Computed values

r2SCAN+rVV10 on r2SCAN geometries run on Cu (#225), (111) cleavage with Cd replacing Cu atoms at the fracture plane, Cd areal density 4.52 nm⁻², i.e. 1 per 4 in-plane primitive cells, uncharged cell, interlayer spacing 2.06 Å at the cut (remark: not checked against measurements) finished: rigid ΔW_sep per Cd atom (doped minus pure crystal) = -0.67 eV, maximum traction under rigid separation (estimated at the r2SCAN peak-traction opening) = 20.7 GPa, relative change in peak traction compared with the pure crystal, estimated at the r2SCAN peak opening = -13.9 %
r2SCAN+rVV10 on rescaled PBEsol geometries run on Co (#194), (0001) cleavage with Cd replacing Co atoms at the fracture plane, Cd areal density 4.78 nm⁻², i.e. 1 per 4 in-plane primitive cells, uncharged cell, interlayer spacing 1.98 Å at the cut (remark: not checked against measurements) finished: rigid ΔW_sep per Cd atom (doped minus pure crystal) = -1.12 eV, σ_max of the rigid traction–separation curve (estimated at the PBEsol peak position) = 30.3 GPa, peak traction change Δσ_max/σ_max,0 relative to the pure crystal (estimated at the PBEsol peak opening) = -17.7 %